DFT results

DFT (r2SCAN) predicts that La6In2GaGe [F222] (remark: doubtful: the cell and its end members may not have kept one structure) has an alloy formation enthalpy from the Fmmm parent compounds La3InGa and La3InGe of -2.765 meV atom⁻¹.